When LaMn2B2 in I4/mmm is calculated with r²SCAN, the site magnetic moment (max.) is 2.25 μ_B, the spontaneous magnetization is 0.71 T, the spin polarization ratio at the Fermi energy (absolute value) is 38 % and the energy of the lowest non-ferromagnetic order relative to the ferromagnetic state is 36.3 meV per magnetic atom. We ran HSE06 on KMnTe2 in I-4m2 and found that its site magnetic moment (max.) is 4.43 μ_B, its spontaneous magnetization is 0.00 T and its energy of the lowest non-ferromagnetic order relative to the ferromagnetic state is -14 meV per magnetic atom. We ran r²SCAN+U on WIBr2 in Cmcm and found that its site magnetic moment (max.) is 2.04 μ_B, its spontaneous magnetization is 0.00 T and its energy of the lowest non-ferromagnetic order relative to the ferromagnetic state is -164.8 meV per magnetic atom. When LaMnIn in Imma is calculated with r²SCAN, the site magnetic moment (max.) is 4.25 μ_B, the spontaneous magnetization is 0.00 T, the spin polarization ratio at the Fermi energy (absolute value) is 0.0 % and the energy of the lowest non-ferromagnetic order relative to the ferromagnetic state is -46 meV per magnetic atom.